Computed values

MgCu2-type ScNi2(1 1 1) surface, terminated by a half layer of Ni, with Sc beneath by r²SCAN → specific surface energy 2.2 J/m²
baddeleyite (zirconia), Ti(Zr)-La(Zr) complex by HSE06 → E_bind (Fermi energy at mid-gap, positive = bound) 0.39 eV, E_bind (Fermi energy at the conduction band edge, positive = bound) -0.09 eV, E_bind (neutral defects, positive = bound) 0.64 eV